Calculated properties

At the r2SCAN on r2SCAN+rVV10 geometries level, a C atom (in C6H14NSi; bonded to 3 H and Si; one of 2 alike) of the adsorbed product of the step O-H* + SiMe3(NC4H8) → O-SiMe2(NC4H8)* + CH4 on α-cristobalite SiO2(101) with 4.9 Q³ silanols/nm² (adsorbate coverage of 0.61 per nm²) (remark: the product may have lower forms) shows a Bader charge of C (ground state) of -0.79 e, a Bader charge of C (with the core hole, counting its charge) of -1.42 e and an adsorbate's gain of Bader electrons with the core hole (which overstates the charge transfer) of 0.08.